Calculated properties

Within r2SCAN, tetragonal SrLaVO4 in I4mm is found to have a cell volume per atom of 13.4 Å³/atom.

Within PBE, La2DyCuS5 in Cmc21 is found to have a cell volume per atom of 22.1 Å³/atom.

Within r²SCAN+rVV10, tetragonal K2AuI4 in P4/mmm is found to have a cell volume per atom of 40.8 Å³/atom.

Within PBE, monoclinic NaFe3O5 in P21 is found to have a cell volume per atom of 14.6 Å³/atom.